Calculated properties

Within r2SCAN, Mg2CdBi2 in No. 164 is found to have a formation energy of -0.1 eV per atom. NdIr6B2C in No. 139 was studied in r2SCAN+rVV10, where its formation energy equals -0.3 eV per atom. KMn4Sb3 in No. 123 was studied in r2SCAN+rVV10, where its formation energy equals -0.3 eV per atom. VCr4 in No. 139 was studied in PBE, where its formation energy equals 0.0 eV per atom. Within r2SCAN, potassium dicyanamide in No. 1 is found to have a formation energy of -0.2 eV per atom. sodium manganese silicate in No. 7 was studied in r2SCAN, where its formation energy equals -2.4 eV per atom. Within rev-vdW-DF2, CdZnS2Cl in P-3m1 is found to have a formation energy of -0.7 eV per atom. YbCuSb in No. 194 was studied in r2SCAN, where its formation energy equals -0.8 eV per atom.